DFT results

At the ωB97X-D3(BJ) level, gaseous SbOBr3⁺ (doublet, cation of: tribromooxoantimony) shows an E<sub>ZPE</sub> of 0.132 eV, an ω<sub>min</sub> (harmonic) of 56 cm-1 and a highest harmonic frequency of 679 cm-1. According to ωB97X-D3(BJ), gaseous In(SH)3⁻ (doublet, anion of: tris(sulfanyl)indium) has a center-to-ligand In-S separation of 2.499 angstrom and a S–In–S angle of 106 °. According to r2SCAN meta-GGA, interstitial H in non-crystalline In-Zn oxide of metal ratio In:Zn = 1:2 (charge -1 (hydroxyl), O–Zn bond lengths 1.90 and 2.05 Å, H to next O 1.55 Å) (remark: a learned potential made the glass; this method's wavenumbers just missed their lab check) has a calculated harmonic O-H stretch frequency of 2845 cm-1, an interatomic distance of the O–H bond of 1.007 angstrom and a H Bader charge of 0.61 e. According to r²SCAN+rVV10 on rev-vdW-DF2 geometries, an ordered monolayer of the carboxylic acid C9H18O2 (R-COOH → RCOO* + H*, R = octyl, H* on a surface anion) on clean alpha-Al<sub>2</sub>O<sub>3</sub> (0001) (surface density 5.11 molecules per nm², 1 in each cell) (remark: not checked against measurements) has a SAM formation energy per molecule vs the unfunctionalized surface and gas-phase precursor (negative if exothermic) of -2.87 eV.